Calculated properties

Task: estimate the HSE06 result for the (100) surface plane of IrBaGe (space group P4/nmm, No. 129) (6.3 Å film).
Answer: work function Φ 2.40 eV

Q: What does HSE06 give for a thin (010)-oriented layer of Cu$_{2}$NiTi (about 8 Å thick (on the ordered crystal's own axes), with Ag for the outermost Cu)?
A: The work function Φ is 4.14 eV.

Q: What does r²SCAN give for the (10-10) surface plane of Co$_{3}$Nb$_{2}$Ge (space group P6$_{3}$/mmc, No. 194) (8.4 Å film)?
A: The work function Φ is 4.32 eV.

Q: What does GGA-PBEsol give for the (100) surface plane of nickel bismuthide (space group Cmcm, No. 63) (9.2 Å film)?
A: The work function Φ is 4.44 eV.

Task: estimate the r2SCAN+SOC result for the (10-10) surface of IrRhPd (space group P-3m1) (7.0 Å film).
Answer: work function Φ 5.07 eV

Task: estimate the HSE06 result for the (11-20) surface of TaCu2 (space group P6/mmm) (6.3 Å film).
Answer: work function Φ 4.93 eV

Q: What does r²SCAN give for a thin (100)-oriented layer of In$_{3}$MgBa (about 7 Å thick, with Ga for the outermost In)?
A: The work function Φ is 3.22 eV.

Task: estimate the AM05 result for a thin (001)-oriented layer of In$_{2}$NiCa (about 8 Å thick).
Answer: work function Φ 3.60 eV